First-principles data

Ca2Mn2Si4O11(OH)4·2H2O in C2 by r²SCAN+U and HSE06 (remark: signs depend on the cell's orientation) -> d34 coefficient 3.3 pC/N, d36 coefficient -1.3 pC/N
SrZnF4 in Cmc2_1, orthorhombic by DFT-r2SCAN -> stiffness matrix element C11 168 GPa, stiffness matrix element C12 49.9 GPa, stiffness matrix element C13 72.7 GPa, stiffness matrix element C22 88.6 GPa, stiffness matrix element C23 50.2 GPa, stiffness matrix element C33 94.0 GPa